Simulation summary

We ran PBEsol on HSE06 geometries on a substitutional C impurity complexed with the Cr interstitial in diamond cubic Si (charge 0, spin 2, about Cs symmetry, nucleus: Cr with 1 C at 2.08 Å and 8 Si at 2.39 to 2.95 Å, part of the defect and with the most spin) and found that its Voronoi atomic spin population ρ is 3.102 electrons.
When P at the Si position complexed with a missing C atom in 4H-SiC (4H polytype, charge 0, spin 1/2, on the quasi-cubic site of C and the quasi-cubic site of Si, about Cs symmetry, nucleus: Si with 3 C at 1.89 to 1.98 Å, 3.01 Å from the atom with the most spin, mean of 2 alike) is calculated with DD-PBE0 on HSE06 geometries, the Voronoi atomic spin population ρ is 0.094 electrons.
We ran r2SCAN on HSE06 geometries on As at the Si position complexed with F at the O position in low quartz (SiO2) (charge -1, spin 1/2, about C1 symmetry, nucleus: F with 1 Si at 1.58 Å, part of the defect, 2.83 Å from the atom with the most spin) (remark: this charge is never the stable one) and found that its Voronoi atomic spin population ρ is 0.032 electrons.
We ran r2SCAN on HSE06 geometries on F at the O position complexed with the H interstitial in baddeleyite-type HfO2 (charge +1, spin 1/2, on the O site with 3 Hf at a mean 2.08 Å, about C1 symmetry, nucleus: Hf with 7 O at 2.05 to 2.27 Å, 5.66 Å from the atom with the most spin) (remark: this charge is never the stable one) and found that its Voronoi atomic spin population ρ is 0.011 electrons.
We ran r2SCAN on HSE06 geometries on Al on Si's site next to interstitial O in beta-Si3N4 [P63/m] (charge +1, spin 1, about C1 symmetry, nucleus: Si with 4 N at 1.71 to 1.77 Å, 1.77 Å from the atom with the most spin) and found that its Voronoi atomic spin population ρ is -0.002 electrons.
We ran r2SCAN on HSE06 geometries on P on Si's site next to interstitial H in Si2N2O [Cmc21] (charge -1, spin 1/2, about C1 symmetry, nucleus: Si with 1 O at 1.62 Å and 3 N at 1.73 to 1.74 Å, 3.11 Å from the atom with the most spin) (remark: this charge is never the stable one) and found that its Voronoi atomic spin population ρ is 0.007 electrons.